Simulation summary

Q: What does G0W0@ωB97X-D3(BJ)//ωB97X-D3(BJ) give for gaseous SnCl4(thf) (name: tetrachloro(tetrahydrofuran)tin) (remark: not checked against measurements)?
A: The binding energy of occupied level 8 (counted from the highest, with levels of like energy grouped) is 13.2 eV, the binding energy of occupied level 9 (counted from the highest, with levels of like energy grouped) is 13.6 eV, the binding energy of occupied level 10 (counted from the highest, with levels of like energy grouped) is 13.8 eV, the binding energy of occupied level 11 (counted from the highest, with levels of like energy grouped) is 14.2 eV, the binding energy of occupied level 12 (counted from the highest, with levels of like energy grouped) is 15.2 eV and the binding energy of occupied level 13 (counted from the highest, with levels of like energy grouped) is 16.0 eV.

Q: What does G0W0@ωB97X-D3(BJ)//ωB97X-D3(BJ) give for gaseous GaCl(OH)2 (name: chlorodihydroxogallium) (remark: not checked against measurements)?
A: The binding energy of occupied level 8 (counted from the highest, with levels of like energy grouped) is 18.1 eV, the binding energy of occupied level 9 (counted from the highest, with levels of like energy grouped) is 25.2 eV, the binding energy of occupied level 10 (counted from the highest, with levels of like energy grouped) is 27.6 eV, the binding energy of occupied level 11 (counted from the highest, with levels of like energy grouped) is 27.7 eV and the binding energy of occupied level 12 (counted from the highest, with levels of like energy grouped) is 31.3 eV.

Q: What does G0W0@ωB97X-D3(BJ)//ωB97X-D3(BJ) give for gaseous Al(OMe)3 (name: trimethoxoaluminium) (remark: not checked against measurements)?
A: The binding energy of occupied level 8 (counted from the highest, with levels of like energy grouped) is 16.8 eV, the binding energy of occupied level 9 (counted from the highest, with levels of like energy grouped) is 22.2 eV and the binding energy of occupied level 10 (counted from the highest, with levels of like energy grouped) is 30.5 eV.

Q: What does G0W0@ωB97X-D3(BJ)//ωB97X-D3(BJ) give for gaseous GaH2(OtBu) (name: (tert-butoxo)dihydridogallium) (remark: not checked against measurements)?
A: The binding energy of occupied level 8 (counted from the highest, with levels of like energy grouped) is 15.5 eV, the binding energy of occupied level 9 (counted from the highest, with levels of like energy grouped) is 16.1 eV, the binding energy of occupied level 10 (counted from the highest, with levels of like energy grouped) is 18.4 eV, the binding energy of occupied level 11 (counted from the highest, with levels of like energy grouped) is 22.4 eV, the binding energy of occupied level 12 (counted from the highest, with levels of like energy grouped) is 24.7 eV and the binding energy of occupied level 13 (counted from the highest, with levels of like energy grouped) is 26.4 eV.